Computed values

r²SCAN predicts that AlNTi2 in R3m has a volume of 13.1 Å³/atom.
LDA gives SbSc2Se in P4/mmm (in the In2SbSe lattice) (remark: without LO-TO splitting) a maximum zone-center phonon frequency (no LO-TO splitting) of 202 cm⁻¹.
SevenNet-l3i5 (machine-learned potential) gives Hf2MoN6Zr3 in P-62m a c44 of 116.1 GPa, a Poisson's ratio (Voigt–Reuss–Hill average) of 0.302, a longitudinal sound speed in the polycrystalline material of 6.671 km s⁻¹, an isotropic aggregate VS of 3.553 km s⁻¹ and a Debye temperature ΘD from the average sound velocity of 519.0 K.
MS-B86bl gives HfS4Sn in Pnc2 (remark: doubtful: the gap is so narrow that the bands may be inverted) a conduction-band effective mass of 0.22 m_0.
HISS gives CdSeTe4Zn4 in R3m a wavenumber of the lowest-lying optical phonon at the Brillouin zone centre (negative if imaginary) of 28.80 cm⁻¹.
PET-OMAD-S (machine-learned potential) gives AuCa2P in R3m a bulk modulus B of 41 GPa.
PET-MAD-S 1.6 (machine-learned potential) predicts that Cd2RaSb2 in P-3m1 has a bulk modulus B of 40 GPa.
r²SCAN predicts that AuInNi in Imma (uniaxial ε_[010] = +3%, ε⊥ = 0) (remark: without LO-TO splitting) has a maximum zone-center phonon frequency (no LO-TO splitting) of 231 cm⁻¹.
DSH+SOC predicts that Cu2LaLuO2Se2 in P4mm has a calculated band gap of 2.51 eV.
rMS-RPBEl predicts that BCrV in Ima2 has a volume of 9.9 Å³/atom.
PBEsol predicts that FePt2Ni in P4/mmm has a wavenumber of the lowest-lying optical phonon at the Brillouin zone centre (negative if imaginary) of 103.3 cm⁻¹.
PBEsol gives C4Ge3Pb in Pm a volume of 14.7 Å³/atom.
PBEsol gives CHf3N2 in I4/mmm an E_form of -1.64 eV atom⁻¹.
PBEsol gives AlCu2Ni2 in I4/mmm (+2% biaxial (001) strain at constant perpendicular cell length) a calculated band gap of 0.00 eV.
PBEsol predicts that Al5Ru3 in Amm2 has an electrical resistivity at 300 K of 96.7 μΩ·cm.
PBEsol predicts that MnCo3Se4 in P-43m has a c44 of 12.20 GPa, a maximum site-projected spin moment of 1.352 μ_B, a Poisson's ratio (Voigt–Reuss–Hill average) of 0.368, a longitudinal sound speed in the polycrystalline material of 3.586 km s⁻¹, an isotropic aggregate VS of 1.637 km s⁻¹ and a Debye temperature ΘD from the average sound velocity of 211.7 K.